At the DFT (r2SCAN) level, AgBiSb2Te4 [Fmmm, No. 69] shows a lattice constant a of 8.891 Å, a b of 8.911 Å, a c-axis length of 12.32 Å, a calculated density of 7.285 g cm⁻³ and an average nearest-neighbor distance of 3.059 Å.
At the hybrid DFT (HSE06) level, Co2AlPb2 [P-3m1, No. 164] shows a DOS within ~0.2 eV of E_F of 0.464 states/eV per atom, an elastic stiffness c11 of 152.5 GPa, an elastic stiffness c12 of 60.75 GPa, an elastic stiffness c13 of 35.02 GPa, an elastic stiffness c33 of 33.55 GPa and an elastic stiffness c44 of 0.09 GPa.
According to r2SCAN-L, Au2PdAg [Fm-3m, No. 225] has a DOS within ~0.2 eV of E_F of 0.284 states/eV per atom and an average band velocity magnitude at E_F of 9.128 10⁵ m/s.
According to GFN1-xTB (tight binding), TaW7 [C2/m] (-0.8% uniaxial strain along [100]) has a cell volume per atom of 16.5 Å^3/atom.
At the r2SCAN+rVV10 level, Y2Zn2Cd [P4/mbm, No. 127] (remark: doubtful) shows a DOS within ~0.2 eV of E_F of 0.730 states/eV per atom.
According to DFT (LDA), NaAuSe [P6_3/mmc, No. 194] has an E_form of -0.53 eV per atom.
According to DFT (r2SCAN), AgCu2S2O10 [C2/m, No. 12] ([010] axis strained uniaxially by -3%) has an energy difference ΔE with respect to the unstrained lattice of 2.758 meV/atom and a uniaxial stress (+ tensile, − compressive) of -2.039 GPa.
At the hybrid DFT (HSE06) level, MgMoF6 [P-31c, No. 163] (+1.6% (0001) biaxial strain) shows a (0001) out-of-plane strain of -0.543 %.
At the DFT-PBEsol level, Al2In2NPAs2 [C2, No. 5] shows a cell volume per atom of 20.9 Å^3/atom.
At the PET-OMat-S (machine-learned potential) level, Ti4N3SO [Cm, No. 8] (+1.6% (001) biaxial strain) shows an energy difference ΔE with respect to the unstrained lattice of 6.649 meV/atom and a ⟨σ_∥⟩ (tension positive) of 5.325 GPa.
In the lab, Se (P3121) shows a hole mass of 1.4 m_e (trigonal, density-of-states). At the r2SCAN+D3(BJ) level, trigonal elemental selenium [P3_121, No. 152] shows a harmonic mean of the directional hole effective masses of 0.392 m_e.
According to DFT-PBEsol, AgAuIn2S4 [P222_1, No. 17] has a calculated density of 5.802 g cm⁻³, an average nearest-neighbor distance of 2.476 Å, a lattice constant a of 5.760 Å, a b of 11.39 Å, a c-axis length of 5.782 Å and a mean In-site bond distance (CN = 4) of 2.486 Å.